Calculated properties

We ran r²SCAN on the (10-10) surface plane of wurtzite aluminum monophosphide (P63mc) (d_slab = 13.4 Å) and found that its avg. NN distance r_NN is 2.331 Å, its height difference between the highest and lowest nuclei in the film is 11.52 Å and its shortest interatomic distance d_min is 2.245 Å. We ran PBE on a thin (11-20)-oriented layer of Ge3C (t ≈ 7 Å, outermost Ge atoms replaced with Si) and found that its avg. NN distance r_NN is 2.086 Å, its out-of-plane distance between the outermost atoms is 6.711 Å and its substituent–host NN distance in the slab is 2.412 Å. We ran r²SCAN on the (001) surface plane of Na2Be2O3 (P21/c) (d_slab = 4.9 Å) and found that its avg. NN distance r_NN is 1.761 Å, its height difference between the highest and lowest nuclei in the film is 4.080 Å and its shortest interatomic distance d_min is 1.526 Å. When the (110) surface plane of sphalerite zinc telluride (d_slab = 4.3 Å) is calculated with PBEsol, the avg. NN distance r_NN is 2.560 Å, the height difference between the highest and lowest nuclei in the film is 2.634 Å and the shortest interatomic distance d_min is 2.560 Å. When the (110) surface plane of ZB indium monophosphide (d_slab = 8.4 Å) is calculated with PBEsol, the avg. NN distance r_NN is 2.520 Å, the height difference between the highest and lowest nuclei in the film is 6.731 Å and the shortest interatomic distance d_min is 2.510 Å. When the (001) surface plane of MnFe2CoNi2 (P2/m) (d_slab = 18.3 Å) is calculated with PBE, the avg. NN distance r_NN is 2.439 Å, the height difference between the highest and lowest nuclei in the film is 16.24 Å and the shortest interatomic distance d_min is 2.406 Å. We ran PBE on the (010) surface plane of diyttrium trichloride (C2/m) (d_slab = 5.8 Å) and found that its avg. NN distance r_NN is 2.680 Å, its height difference between the highest and lowest nuclei in the film is 4.349 Å and its shortest interatomic distance d_min is 2.586 Å. We ran PBEsol on the (010) surface of PtPdGeSi (P21/m) (3.6 Å film) and found that its avg. NN distance r_NN is 2.404 Å, its height difference between the highest and lowest nuclei in the film is 2.959 Å and its shortest interatomic distance d_min is 2.364 Å. When the (001) surface of rock-salt ScN (Fm-3m) (11.3 Å film) is calculated with PBE, the avg. NN distance r_NN is 2.205 Å, the height difference between the highest and lowest nuclei in the film is 8.921 Å and the shortest interatomic distance d_min is 2.182 Å. When the (010) surface of W2C (Pbcn) (12.1 Å film) is calculated with PBEsol, the avg. NN distance r_NN is 2.078 Å, the height difference between the highest and lowest nuclei in the film is 10.74 Å and the shortest interatomic distance d_min is 2.024 Å. When the (010) surface plane of YAl3N4 (Cm) (d_slab = 4.9 Å) is calculated with PBE, the avg. NN distance r_NN is 1.888 Å, the height difference between the highest and lowest nuclei in the film is 3.822 Å and the shortest interatomic distance d_min is 1.812 Å. When the (11-20) surface plane of TiNbC (P3m1) (d_slab = 7.6 Å) is calculated with PBEsol, the avg. NN distance r_NN is 2.063 Å, the height difference between the highest and lowest nuclei in the film is 6.023 Å and the shortest interatomic distance d_min is 2.011 Å.